B<sub>2</sub>Ba<sub>2</sub>O<sub>6</sub>Zn in R-3m by r2SCAN → specific heat capacity at constant volume c<sub>V</sub> (T = 298 K) 0.422 J/(g K)
Ag<sub>2</sub>GePbS<sub>4</sub> in Ama2, valence-band holes by r2SCAN with spin–orbit coupling (remark: The undoped crystal's own electrons and holes change the coefficient by 10 μV/K or more up to 10¹⁸ per cm³ at 900 K, and the second set's often at heavier doping and lower temperature too. Those values hang on the gap, and on giving electrons and holes the same relaxation time. r2SCAN usually makes a gap too narrow. HSE06 gives these bands a gap of 1.84 eV) → (S²σ/τ)_max at room temperature 8.2 ×10¹⁰ W/(m K² s), (S²σ/τ)_max at T = 600 K 17 ×10¹⁰ W/(m K² s), (S²σ/τ)_max at T = 900 K 26 ×10¹⁰ W/(m K² s)
BiGa3(BO3)4 in R32 by r2SCAN → average phonon frequency of the Bi atoms 100 cm^-1, average phonon frequency of the Ga atoms 233 cm^-1, average phonon frequency of the B atoms 898 cm^-1, average phonon frequency of the O atoms 519 cm^-1
AgAlS<sub>4</sub>Zn<sub>2</sub> in I-42m, at 600 K by r2SCAN → κ<sub>L</sub>,a 2.0 W m-1 K-1, lattice thermal conductivity κ<sub>l</sub> in the b direction 2.0 W m-1 K-1, κ<sub>lat</sub> (c axis) 1.5 W m-1 K-1
TaCl4 in C2/m, at 300 K by r2SCAN+rVV10 → phonon frequency below which 50% of the heat is carried for a grain size of 100 nm 50 cm^-1, phonon frequency below which 90% of the heat is carried for a grain size of 100 nm 140 cm^-1
Au<sub>3</sub>O<sub>6</sub>Sc in P-1, at 600 K by r2SCAN → κ<sub>L</sub>,a 3.7 W m-1 K-1, lattice thermal conductivity κ<sub>l</sub> in the b direction 5.4 W m-1 K-1, κ<sub>lat</sub> (c axis) 4.6 W m-1 K-1
KS<sub>4</sub>SiY in P2<sub>1</sub>, at 300 K by r2SCAN → frequency at 50% cumulative lattice thermal conductivity 39 cm^-1, frequency at 90% cumulative lattice thermal conductivity 155 cm^-1
β-BiNbO<sub>4</sub> by r2SCAN → phonon free energy at 50 K 60 meV/atom, phonon free energy at 100 K 58 meV/atom, phonon free energy at 200 K 46 meV/atom, phonon free energy at 298 K 26 meV/atom, phonon free energy at 600 K -72 meV/atom, phonon free energy at 1000 K -258 meV/atom
O<sub>7</sub>P<sub>2</sub>Si in P2<sub>1</sub>/c, at 600 K by r2SCAN → κ<sub>L</sub> 10 W m-1 K-1, lattice contribution to thermal conductivity in the isotopically pure limit 10 W m-1 K-1, κ<sub>lat</sub> (grain size 100 nm) 7.3 W m-1 K-1, phononic thermal diffusivity 2.7 mm²/s, isochoric heat capacity Cv 3.64 MJ/(m³ K), heat-capacity-weighted anharmonic linewidth-to-frequency ratio in percent 1.6
Y2Be2SiO7 in P-421m by r2SCAN → ε<sub>inf</sub> 3.39, ionic dielectric constant 7.35, refr. index 1.84, double refraction 0.037, R (below E<sub>g</sub>) 0.088, electronic dipole polarizability 13.3 Å³ per formula unit
Ca<sub>2</sub>CuO<sub>8</sub>P<sub>2</sub> in P-1 by r2SCAN (remark: without LO-TO splitting) → maximum zone-center phonon frequency (no LO-TO splitting) 1083 cm^-1
Mg3HfTi2N6 in C2/m, electrons by HSE06 with spin–orbit coupling → Seebeck coefficient S at T = 900 K and doping concentration 1e+18 cm⁻³ -656 μV K⁻¹, Seebeck coefficient S at T = 900 K and doping concentration 1e+19 cm⁻³ -459 μV K⁻¹, Seebeck coefficient S at T = 900 K and doping concentration 1e+20 cm⁻³ -265 μV K⁻¹, Seebeck coefficient S at T = 900 K and doping concentration 1e+21 cm⁻³ -100 μV K⁻¹
La<sub>2</sub>MgNiO<sub>6</sub> in R-3, at 300 K by r2SCAN+U → median phonon mean free path for heat conduction 3.7 nm, v<sub>median</sub> of heat-carrying phonons 2.4 km s⁻¹, median τ of heat-carrying phonons 2.2 ps
AgGaO<sub>5</sub>S in C2/c by r2SCAN (remark: has imaginary modes) → softest phonon mode frequency (negative if unstable) -62 cm^-1, highest lattice vibrational frequency 1170 cm^-1, highest zone-center longitudinal optical phonon frequency 1170 cm^-1
Cu<sub>2</sub>F<sub>5</sub> in C2/c by r2SCAN → phonon free energy at 50 K 52 meV/atom, phonon free energy at 100 K 51 meV/atom, phonon free energy at 200 K 40 meV/atom, phonon free energy at 298 K 21 meV/atom, phonon free energy at 600 K -77 meV/atom, phonon free energy at 1000 K -263 meV/atom
S<sub>4</sub>SrY<sub>2</sub> in Pnma by r2SCAN → wavenumber ν̃ of the most intense IR line 200 cm^-1, band strength A of the most intense IR absorption 1240 km/mol, total IR intensity 3602 km/mol, wavenumber of the highest-lying longitudinal polar phonon 364 cm^-1
CrGaSe<sub>3</sub> in Pnma by r2SCAN → averaged Ga self-IFC 163 N/m, averaged Cr self-IFC 160 N/m, averaged Se self-IFC 133 N/m
Ca<sub>2</sub>NbO<sub>6</sub>Y in P2<sub>1</sub>/c by r2SCAN → ε<sub>inf</sub> 4.27, ionic dielectric constant 35.0, refr. index 2.07, double refraction 0.029, R (below E<sub>g</sub>) 0.121, electronic dipole polarizability 16.3 Å³ per formula unit
N<sub>2</sub>O<sub>3</sub>Zr<sub>3</sub> in Cmcm by r2SCAN → 1D RMS atomic displacement (N, 0 K) 5.0 pm, 1D RMS atomic displacement (N, 300 K) 6.5 pm, 1D RMS atomic displacement (O, 0 K) 5.8 pm, 1D RMS atomic displacement (O, 300 K) 8.4 pm, 1D RMS atomic displacement (Zr, 0 K) 3.2 pm, 1D RMS atomic displacement (Zr, 300 K) 5.7 pm
SrCa2F6 in I4/mmm, electrons by HSE06 with spin–orbit coupling → Seebeck coefficient S at room temperature and doping concentration 1e+18 cm⁻³ -422 μV K⁻¹, Seebeck coefficient S at room temperature and doping concentration 1e+19 cm⁻³ -229 μV K⁻¹, Seebeck coefficient S at room temperature and doping concentration 1e+20 cm⁻³ -78 μV K⁻¹
LiMnVO4 in Cmcm by r2SCAN+U → phonon free energy at 50 K 71 meV/atom, phonon free energy at 100 K 70 meV/atom, phonon free energy at 200 K 61 meV/atom, phonon free energy at 298 K 46 meV/atom, phonon free energy at 600 K -37 meV/atom, phonon free energy at 1000 K -201 meV/atom
GeO<sub>4</sub>Pd in C2/m by r2SCAN+rVV10 → highest lattice vibrational frequency 678 cm^-1, highest zone-center longitudinal optical phonon frequency 678 cm^-1, phonon band center 432 cm^-1, Debye temp. (from avg. phonon frequency) 829 K, maximum phonon gap width Δω<sub>max</sub> 16 cm^-1, zero-point energy 80.4 meV/atom
H<sub>4</sub>K<sub>2</sub>Mn<sub>3</sub>O<sub>12</sub>P<sub>4</sub> in R-3m by r2SCAN+U → root-mean-square displacement of K along one axis at 298 K 0.123 Å, root-mean-square displacement of Mn along one axis at 298 K 0.096 Å, root-mean-square displacement of H along one axis at 298 K 0.163 Å, root-mean-square displacement of P along one axis at 298 K 0.087 Å, root-mean-square displacement of O along one axis at 298 K 0.113 Å
Mg<sub>4</sub>SSe<sub>3</sub> in R3m, conduction electrons by r2SCAN with spin–orbit coupling → Seebeck coefficient S at T = 600 K and doping concentration 1e+18 cm⁻³ -399 μV K⁻¹, Seebeck coefficient S at T = 600 K and doping concentration 1e+19 cm⁻³ -210 μV K⁻¹, Seebeck coefficient S at T = 600 K and doping concentration 1e+20 cm⁻³ -80 μV K⁻¹
WC-type MoP, Mo 3d5/2 XPS peak by HSE06 → electron binding energy with the Fermi level taken as zero 226.83 eV
O<sub>8</sub>Sn<sub>3</sub>Sr<sub>2</sub> in C2/m by r2SCAN → averaged Sr self-IFC 129 N/m, averaged Sn self-IFC 419 N/m, averaged O self-IFC 195 N/m
Al<sub>7</sub>InN<sub>8</sub> in Cm by r2SCAN → temperature coefficient of the valence band edge at room temperature (fixed lattice) 0.22 meV/K, fixed-lattice zero-point renormalisation of the valence band edge 191 meV, fixed-lattice ΔE<sub>VBM</sub>(300 K) 221 meV
CaY3Ti4O12 in P1 by r2SCAN+U and HSE06 → maximum TSM electromechanical coupling k² 0.5 %, maximum e<sub>31</sub>,f of a clamped film 0.41 C m⁻², maximum thin-film energy harvesting figure of merit 0.74 GPa
C<sub>8</sub>H<sub>10</sub>MnN<sub>12</sub> in P-1 by r2SCAN+rVV10 → averaged Mn self-IFC 119 N/m, averaged C self-IFC 818 N/m, averaged N self-IFC 684 N/m, averaged H self-IFC 242 N/m
OSb<sub>2</sub>Te<sub>2</sub> in C2/m by HSE06 with spin–orbit coupling → Seebeck coefficient S of the undoped material in its most conductive direction at room temperature -691 μV K⁻¹, Seebeck coefficient S of the undoped material in its most conductive direction at 600 K -408 μV K⁻¹, Seebeck coefficient S of the undoped material in its most conductive direction at 900 K -312 μV K⁻¹, thermoelectric power of the undoped crystal along its second-best conducting axis at room temperature 607 μV K⁻¹, thermoelectric power of the undoped crystal along its second-best conducting axis at 600 K 401 μV K⁻¹, thermoelectric power of the undoped crystal along its second-best conducting axis at 900 K 331 μV K⁻¹
BiIn<sub>3</sub>Na<sub>4</sub>S<sub>8</sub> in R-3m by r2SCAN → root-mean-square displacement of Na along one axis at 0 K 0.072 Å, root-mean-square displacement of Bi along one axis at 0 K 0.034 Å, root-mean-square displacement of In along one axis at 0 K 0.040 Å, root-mean-square displacement of S along one axis at 0 K 0.053 Å
BaLi<sub>2</sub>S<sub>4</sub>Si in I-42m by r2SCAN → average phonon frequency of the Li atoms 281 cm^-1, average phonon frequency of the Ba atoms 90 cm^-1, average phonon frequency of the Si atoms 396 cm^-1, average phonon frequency of the S atoms 232 cm^-1